| compound | space group | system | theory | remark | result |
|---|---|---|---|---|---|
| monoclinic zirconium oxide | - | N–Si complex (NO–SiZr), charge 0, spin 1/2, on the O site with 4 Zr at a mean 2.21 Å, about C1 symmetry, nucleus: O with 1 Si at 1.65 Å and 2 Zr at 2.09 to 2.19 Å, 2.66 Å from the atom with the most spin | PBEsol on HSE06 geometries | this charge is never the stable one | isotropic ¹⁷O hyperfine coupling a -4.92 MHz; axial ¹⁷O hyperfine coupling b (A∥ = a + 2b) -4.02 MHz; quadrupole coupling eQVzz/h of ¹⁷O -2.18 MHz; net spin on the atom (in its Voronoi cell) 0.024 electrons |
| monoclinic hafnium dioxide | P2₁/c, #14 | Sn–W complex (SnHf–WHf), charge -2, spin 1, about C1 symmetry, nucleus: O with 3 Hf at 2.08 to 2.35 Å and 1 W at 2.21 Å, 2.21 Å from the atom with the most spin | HSE | - | isotropic ¹⁷O hyperfine coupling a -0.46 MHz; axial ¹⁷O hyperfine coupling b (A∥ = a + 2b) -2.26 MHz; quadrupole coupling eQVzz/h of ¹⁷O -1.84 MHz; field-gradient asymmetry η 0.65; net spin on the atom (in its Voronoi cell) 0.045 electrons; net p spin on the atom (in its PAW sphere) 0.007 electrons |
| alpha-quartz germanium oxide | P3₁21, #152 | Al–Al complex (AlGe–AlGe), charge -1, spin 1/2, about C1 symmetry, nucleus: O with 1 Ge at 1.70 Å and 1 Al at 1.72 Å, 2.88 Å from the atom with the most spin | PBEsol on HSE06 geometries | - | isotropic ¹⁷O hyperfine coupling a -0.96 MHz; axial ¹⁷O hyperfine coupling b (A∥ = a + 2b) -10.6 MHz; quadrupole coupling eQVzz/h of ¹⁷O -5.75 MHz; net spin on the atom (in its Voronoi cell) 0.068 electrons |
| hafnium zirconate (HfZrO₄) | Pc, #7 | Mg–Si complex (MgHf–SiHf), polar orthorhombic phase, Hf and Zr in alternate (001) planes, charge -1, spin 1/2, about C1 symmetry, nucleus: O with 1 Si at 1.60 Å and 1 Zr at 2.20 Å, 2.72 Å from the atom with the most spin | PBEsol on HSE06 geometries | this charge is never the stable one | isotropic ¹⁷O hyperfine coupling a -7.36 MHz; axial ¹⁷O hyperfine coupling b (A∥ = a + 2b) -10.5 MHz; quadrupole coupling eQVzz/h of ¹⁷O -3.78 MHz; net spin on the atom (in its Voronoi cell) 0.064 electrons |